DFT results

compound, system, method, remark, result
low-density amorphous InGaZnO4 (5.24 g/cm³), "Ga atom (bonded to 4 O; 3.05 Å from the defect) at an O vacancy (charge +2; the missing O was bonded to 2 Ga and 1 Zn; nearest metals Zn at 2.8 Å, Ga at 3.0 Å, Ga at 3.1 Å, Ga at 3.1 Å and Zn at 3.1 Å)", HSE06 on r2SCAN geometries, such values missed their lab check; a learned potential made the glass; includes a lasting rearrangement of the glass, ⁷¹Ga quadrupole coupling constant (C_Q) -22.1 MHz
amorphous Ga2O3, "Ga atom (bonded to 5 O; to 6 O without the defect; 2.29 Å from the defect) at an O vacancy (charge 0; the missing O was bonded to 4 Ga; nearest metals Ga at 1.5 Å, Ga at 1.8 Å, Ga at 2.3 Å, Ga at 2.3 Å and Ga at 3.4 Å)", r²SCAN, such values missed their lab check; a learned potential made the glass, ⁷¹Ga quadrupole coupling constant (C_Q) -16.2 MHz; asymmetry parameter of the nuclear quadrupole interaction 0.24
amorphous phase of In-Ga-Zn-O with 1:2:1 cation stoichiometry, "Ga atom (bonded to 4 O at 1.81 to 1.89 Å) (the highest in coupling of 3 such), sample 4, generated by quenching, no defect introduced", HSE06 on r2SCAN geometries, such values missed their lab check; a learned potential made the glass, ⁷¹Ga quadrupole coupling constant (C_Q) 19.5 MHz
amorphous GaZnO_x (Ga/Zn = 5/1), "Ga atom (bonded to 4 O; 3.39 Å from the defect) at interstitial H (charge +1; as a hydroxyl; nearest metals Ga at 2.4 Å, Ga at 2.6 Å, Ga at 2.6 Å, Ga at 2.8 Å and Ga at 3.4 Å)", HSE06 on r2SCAN geometries, such values missed their lab check; a learned potential made the glass; includes a lasting rearrangement of the glass, ⁷¹Ga quadrupole coupling constant (C_Q) -10.9 MHz
amorphous phase of In-Ga-Zn-O with 10:1:1 cation stoichiometry, "Ga atom (bonded to 4 O; 3.64 Å from the defect) at an O vacancy holding one H (charge -1; as H on metal; the missing O was bonded to 3 In; nearest metals In at 2.1 Å, In at 2.1 Å, In at 3.1 Å, In at 3.6 Å and Ga at 3.7 Å)", LAK on r2SCAN geometries, "such values missed their lab check; a learned potential made the glass; it may ionize in a larger cell; metals trap two of the electrons, and in HSE06 such forms are almost never as stable as charge +1; includes a lasting rearrangement of the glass; the sign means little, as η is near 1", ⁷¹Ga quadrupole coupling constant (C_Q) -5.6 MHz
amorphous GaZnO_x (Ga/Zn = 2/1), "Ga atom (bonded to 4 O at 1.83 to 1.86 Å), sample 1, generated by quenching, no defect introduced", r²SCAN, such values missed their lab check; a learned potential made the glass, ⁷¹Ga quadrupole coupling constant (C_Q) -9.5 MHz; asymmetry parameter of the nuclear quadrupole interaction 0.21
amorphous In-Ga-Zn oxide (In:Ga:Zn = 2:1:1), "Ga atom (bonded to 5 O at 1.85 to 1.99 Å), defect-free, quenched sample 6", r²SCAN, such values missed their lab check; a learned potential made the glass, ⁷¹Ga quadrupole coupling constant (C_Q) 8.0 MHz; asymmetry parameter of the nuclear quadrupole interaction 0.74
amorphous InGaO_x (In/Ga = 1/1), "Ga atom (bonded to 5 O; to 4 O without the defect; 3.80 Å from the defect) at an O vacancy holding one H (charge +1; as H on metal; the missing O was bonded to 2 In and 1 Ga; nearest metals In at 1.8 Å, In at 2.0 Å, Ga at 2.8 Å, In at 3.6 Å and Ga at 3.7 Å)", r²SCAN, such values missed their lab check; a learned potential made the glass; includes a lasting rearrangement of the glass, ⁷¹Ga quadrupole coupling constant (C_Q) 18.0 MHz; asymmetry parameter of the nuclear quadrupole interaction 0.70